First-principles data

With DFT-PBEsol, we obtain for TaV2W3(110) surface (P4/mmm, no. 123) (8.8-Å-thick slab) a specific surface energy of 3.1 J/m².
With DFT (LDA), we obtain for the neutral Zr vacancy (V(Zr)) (13-fold site) in Zr6AuSn2 (P31m, no. 157) (supercell of 27 atoms) an average DOS within approximately ±0.4 eV of the Fermi level of 1.121 states/eV per atom.
With r2SCAN+rVV10, we obtain for the neutral Sc vacancy (V(Sc)) (site 4 of 4) in ordered Sc0.875Ga0.125N (C2/m, no. 12) (supercell size: 32 atoms, reference: pure elements) (remark: doubtful: it includes the strain energy of another functional's geometry) a defect formation energy of 10.1 eV.
With PET-OMat-S (machine-learned potential), we obtain for MoCu4Ni3 (Pmm2, no. 25) a VRH shear modulus G of 58.74 GPa, a Young's modulus E in the Hill approximation of 158.3 GPa, a Γ-point frequency of the computational cell's topmost phonon branch of 296.1 cm^-1, a Poisson's ratio (Hill) of 0.347, a longitudinal wave speed c_L in a polycrystal of 5.253 km s⁻¹ and a v_t (polycrystal) of 2.540 km s⁻¹.
Calculations on the neutral S self-interstitial (S(i)) in BiSF (P63mc, no. 186) (supercell size: 24 atoms, reference: pure elements) with DFT-PBEsol (remark: doubtful: the cells may differ in a second way, such as a distortion that only some of them made, so their differences needn't come from the stated change) yield a defect formation energy of 0.9 eV.
With DFT-PBEsol, we obtain for Ta6InSn (Pm-3, no. 200) a volume of 18 Å3/atom.
With WC, we obtain for NaMg2AlS4(100) surface (I-42m, no. 121) (9.0-Å-thick slab) an ionisation energy of 5.7 eV.
Calculations on Nb2PdS6 (C2/m, no. 12) with r2SCAN+D3(BJ) yield a bulk modulus B of 48 GPa.
Calculations on ZrIr2Si (Cmcm) with DFT-HSE06 (remark: doubtful: it includes the strain energy of another functional's geometry) yield a formation energy per atom of -1.1 eV per atom.
Calculations on the neutral As vacancy (V(As)) (site 1 of 2) in YScAs2O8 (I-4m2, no. 119) (supercell size: 36 atoms, reference: pure elements) with r2SCAN+rVV10 yield a defect formation energy of 12.6 eV.
Calculations on a substitutional Re impurity at the Fe site (Re(Fe)) in L12 Fe3Ge (x_Re = 16.7%) with AM05 yield an average DOS within approximately ±0.4 eV of the Fermi level of 0.875 states/eV per atom, a spin polarization near the Fermi level of -29.75 %, a total spin moment per cell of 12.65 μB and a maximum atom-resolved spin moment of 2.478 μB.
Calculations on the neutral Se vacancy (V(Se)) in ordered CdSe0.25Te0.75 (P-4m2, no. 115) (supercell of 32 atoms) with DFT-r2SCAN yield a calculated width of the largest electronic gap close to E_F of 1.405 eV and a calculated energy gap between occupied and unoccupied states of 1.405 eV.
With r2SCAN+D3(BJ), we obtain for the neutral I vacancy (V(I)) (site 2 of 2) in KNa2ScI6 (R3, no. 146) (supercell size: 30 atoms, reference: pure elements) (remark: doubtful: it includes the strain energy of another functional's geometry) a defect formation energy of 3.2 eV.
With DFT-PBEsol, we obtain for Pb2FeBiO6(010) surface (C2/m, no. 12) (5.7-Å-thick slab) (remark: not the ground state) a specific surface energy of 0.5 J/m².
With HSEsol+SOC, we obtain for the (100) surface of MgHfZn (P4/nmm) (9.6 Å film) an average DOS within approximately ±0.2 eV of the Fermi level of 0.461 states/eV per atom.
With r2SCAN+SOC, we obtain for TaW5Mo6(001) surface (Immm, no. 71) (20.1-Å-thick slab) a work function of 4.7 eV.
Calculations on Zn substituting for Mn in YMnGe (Pnma) (1 in 8) with MACE-MPA-0 (machine-learned potential) yield a substitutional energy of -0.3 eV.
With r2SCAN+D3(BJ)-ATM, we obtain for K2VBr6(001) surface (C2/m, no. 12) (11.8-Å-thick slab) an electron affinity of 5.5 eV.
With DFT-HSE06, we obtain for PtAu4Ag4(001) surface (I4/mmm, no. 139) (6.2-Å-thick slab) a work function of 4.7 eV.
Calculations on neutral antisite B on the P sublattice (B(P)) (next to 2 B) in Ga3BNP3 (Amm2, no. 38) (supercell size: 32 atoms, reference: pure elements) with r2SCAN+rVV10+SOC (remark: doubtful: it includes the strain energy of another functional's geometry) yield a defect formation energy of 3.4 eV.
Calculations on Rb2ZrCl4Br2(010) surface (C2/m, no. 12) (7.2-Å-thick slab) with DFT-HSE06 yield an electron affinity of 3.2 eV.
With optB88-vdW, we obtain for a substitutional Cd impurity at the Tl site (Cd(Tl)) (8-fold site) in shandite-type Pd3Tl2S2 (1 in every 8 substituted) an average DOS within approximately ±0.4 eV of the Fermi level of 0.502 states/eV per atom.
With SCAN, we obtain for PbCd3Se2Te2(010) surface (Amm2, no. 38) (15.1-Å-thick slab) (remark: doubtful: it includes the strain energy of another functional's geometry) a specific surface energy of 0.2 J/m².
With DFT-PBEsol, we obtain for Pt5Ag4 (I4/mmm) a volume of 16 Å3/atom.